Simulation summary

α-quartz SiO2(0001) with 9.7 geminal silanols per nm², then modified (OH replaced by F: 6.3 per nm²), recoil ejection of SiF2 from the surface, kick along the outward normal to the group SiF2 as a whole, which has 2 Si-O bonds to the surface and whose Si lies 1.28 Å below the highest atom, 1.44 nm² cell at 0 K, one trajectory after a recoil of 17.77 eV / r²SCAN molecular dynamics (remark: may be off, as the trajectory didn't conserve energy well) / net spin moment inside the atomic spheres of the SiF2 at 278.23 fs 0.00 μB / net spin moment inside the atomic spheres of the SiF2 at 344.23 fs 0.00 μB
(100) silicon substrate, originally bare with buckled dimers in a p(2×2) pattern, that has taken up 8.5 × 10¹⁴ F atoms cm⁻², recoil ejection of SiF2 from the surface, kick along the outward normal to the group SiF2 as a whole, which has 2 Si-Si bonds to the surface and whose Si lies 1.49 Å below the highest atom, 1.18 nm² cell at 0 K, one trajectory after a recoil of 5.12 eV / r²SCAN molecular dynamics (remark: may be off, as the trajectory didn't conserve energy well) / net spin moment inside the atomic spheres of the SiF2 at 543.79 fs 0.00 μB